r²SCAN gives a neutral Co-on-Hf antisite ($\mathrm{Co_{Hf}}$) in HfFeCo$_{4}$ (space group #216) (relative to the pure elements, supercell of 24 atoms) a formation energy E$_{f}$ of 1.6 eV. HSE06 predicts that the (100) surface of SrPdCuGe2 (space group I-4m2) (6.5 Å film) (remark: doubtful: it includes the strain energy of another functional's geometry) has a surface formation energy of 1.0 J/m². r²SCAN gives a Br atom occupying a B lattice site ($\mathrm{Br_{B}}$) (site 1 of 2) in beta-MoB$_{2}$ (1 in every 16 substituted) an electronic DOS in a window of about ±0.4 eV centered on the Fermi energy of 0.267 states/eV per atom. r²SCAN predicts that a neutral vacant C site ($\mathrm{Va_{C}}$) in Hf$_{3}$NbCN$_{2}$ (space group #44) (relative to the pure elements, supercell of 35 atoms) has a formation energy E$_{f}$ of 1.3 eV. EV93 gives TiNb$_{3}$C$_{2}$As$_{2}$ (space group #156) an electronic DOS in a window of about ±0.4 eV centered on the Fermi energy of 0.312 states/eV per atom. MACE-MPA-0 (machine-learned potential) predicts that the TaSn$_{2}$ (0001) surface (space group #180) (thickness t = 4.9 Å) has a surface formation energy of 1.0 J/m². MACE-MPA-0 (machine-learned potential) predicts that the Hf$_{2}$ZrTaSi$_{2}$ (110) surface (space group #42) (thickness t = 4.5 Å) has a surface formation energy of 1.9 J/m². LDA gives a (110) film of MoNi2Zn (about 7 Å thick) an electronic DOS in a window of about ±0.2 eV centered on the Fermi energy of 0.712 states/eV per atom. PBEsol gives the Cs$_{3}$ClBr$_{2}$ (10$\bar{1}$0) surface (space group #164) (thickness t = 4.3 Å) a VBM depth below vacuum of 5.0 eV. HSE06 predicts that ZrNi$_{2}$Al$_{5}$ (space group #139) has a theoretical energy band gap of 0.0 eV. HSE06 predicts that VPd$_{6}$CuAu (space group #8) has a magnetization M of 0.2 μB/atom. PET-OMat-S (machine-learned potential) predicts that Sr$_{3}$CaPd$_{4}$Ag$_{4}$ (space group #25) has a transverse acoustic velocity v$_{T}$ in polycrystalline form of 1.887 km s⁻¹ and a Θ$_{D}$ (elastic) of 224.4 K.